When SnPtS2Se2 in P-3m1 is calculated with LAK, the computed smallest direct gap is 1.419 eV.

When TiHf2VO8 in Pmmm (on the lattice of TiHf2NbO8) is calculated with r2SCAN, the net magnetic moment is 0.08 μB/atom.